{"compound": "bcc V (110)/rhombohedral Ca2Pt3O8 (0001)", "method": "r2SCAN+rVV10", "remark": "this method failed a lab check: work of separation", "work per unit area to separate the interface into two free surfaces [J m-2]": 6.84}
{"compound": "R-3m KSmS2(0001) on P-3m1 MgBr2(0001)", "method": "r2SCAN+rVV10", "work per unit area to separate the interface into two free surfaces [J m-2]": 0.13, "shortest nearest-neighbor distance across the interface [Å]": 3.17, "dipole potential step across the interface [eV]": -0.34}
{"compound": "hexagonal WN (10-10)/hexagonal LaGa2 (10-12)", "method": "r2SCAN+rVV10", "work per unit area to separate the interface into two free surfaces [J m-2]": 2.07, "shortest nearest-neighbor distance across the interface [Å]": 2.36, "contact potential [eV]": 2.44}
{"compound": "TiSi2 (010) [Cmcm]/tetragonal TiAl (110)", "method": "r2SCAN+rVV10", "work per unit area to separate the interface into two free surfaces [J m-2]": 3.39, "shortest nearest-neighbor distance across the interface [Å]": 2.50, "contact potential [eV]": 1.10}
{"compound": "hexagonal Ru (0001)/orthorhombic Fe3C (010)", "method": "r2SCAN+rVV10", "work per unit area to separate the interface into two free surfaces [J m-2]": 4.88, "shortest nearest-neighbor distance across the interface [Å]": 2.42, "contact potential [eV]": 0.89}
{"compound": "CuZn(110) on C-ended WC(0001) (tungsten carbide structure)", "method": "r2SCAN+rVV10", "reversible work per unit area to separate the interface into two free surfaces [J m-2]": 4.09, "metal–substrate work of adhesion Wa (not exceeding 2σ_metal) [J m-2]": 3.23, "Young's contact angle [°]": 0, "interface spacing [Å]": 1.51}
{"compound": "hexagonal Sc2O2S (0001)/cubic PbS (100)", "method": "r2SCAN+rVV10", "work per unit area to separate the interface into two free surfaces [J m-2]": 0.45, "shortest nearest-neighbor distance across the interface [Å]": 2.76, "dipole potential step across the interface [eV]": 0.26}
{"compound": "orthorhombic Zr3AlN (010)/cubic ZnS (110)", "method": "r2SCAN+rVV10", "remark": "this method failed a lab check: work of separation", "work per unit area to separate the interface into two free surfaces [J m-2]": 2.66}
{"compound": "cubic CdSe (110)/tetragonal CdSiAs2 (101)", "method": "r2SCAN+rVV10", "work per unit area to separate the interface into two free surfaces [J m-2]": 0.69, "shortest nearest-neighbor distance across the interface [Å]": 2.33, "dipole potential step across the interface [eV]": 0.54}
{"compound": "Pt (001) on CaWO4 (001) (scheelite type)", "method": "r2SCAN+rVV10", "remark": "this method failed a lab check: a work of adhesion's change between two substrates", "reversible work per unit area to separate the interface into two free surfaces [J m-2]": 0.78, "metal–substrate work of adhesion Wa (not exceeding 2σ_metal) [J m-2]": 0.78, "Young's contact angle [°]": 133}
{"compound": "R3m GeTe(11-20) on F-43m SiC(110)", "method": "r2SCAN+rVV10", "work per unit area to separate the interface into two free surfaces [J m-2]": 2.03, "shortest nearest-neighbor distance across the interface [Å]": 2.04, "dipole potential step across the interface [eV]": -0.66}
{"compound": "cubic LaTe (100)/L21 Co2MnAl (100)", "method": "r2SCAN+rVV10", "work per unit area to separate the interface into two free surfaces [J m-2]": 2.07, "shortest nearest-neighbor distance across the interface [Å]": 2.17, "contact potential [eV]": -1.35}